First-principles data

single Al adatom at an A step (with a square microfacet) of Ti(0001) | transition-state theory on PBEsol (remark: the same calculation in r2SCAN+rVV10 missed its lab check on barriers) | per-path rate constant for adatom hopping on the terrace at 25 °C 4.9e+10 s⁻¹ | per-path rate constant for adatom hopping on the terrace at 100 °C 1.2e+11 s⁻¹